{"compound": "BaFeBO4", "space_group": "#173", "method": "r²SCAN+U", "energy of formation [eV per atom]": -2.53}
{"compound": "KNaPtS2", "space_group": "#36", "method": "r²SCAN+rVV10", "energy of formation [eV per atom]": -1.06}
{"compound": "Y2Cr4Al3C3", "space_group": "#12", "method": "r2SCAN", "energy of formation [eV per atom]": -0.35}
{"compound": "Tm2Ir3Al", "space_group": "#166", "method": "r2SCAN", "energy of formation [eV per atom]": -1.06}
{"compound": "MnGeO3", "space_group": "Pmma", "method": "r²SCAN+U", "energy of formation [eV per atom]": -1.93}
{"compound": "Ba3FeN3", "space_group": "#176", "method": "r²SCAN+rVV10", "energy of formation [eV per atom]": -0.80}
{"compound": "AgFe2O4", "space_group": "#12", "method": "r²SCAN+U", "energy of formation [eV per atom]": -1.14}
{"compound": "Na2SrSn4", "space_group": "#63", "method": "PBE", "energy of formation [eV per atom]": -0.23}